| formula | space group | system | functional | result |
|---|---|---|---|---|
| alpha-GeTe | R3m | interstitial Na | r2SCAN+rVV10 | minimum Na–Te interatomic distance in charge state +1 2.84 Å |
| α-As2Te3 | C2/m | Na substitutional on As, on the 4i site with 3 Te neighbours at a mean 2.66 Å | DD-RSH-CAM | minimum Na–Te interatomic distance in charge state 0 3.14 Å; Na displacement from the ideal lattice site, charge state 0 0.66 Å; minimum Na–Te interatomic distance in charge state -2 3.06 Å; Na displacement from the ideal lattice site, charge state -2 0.80 Å |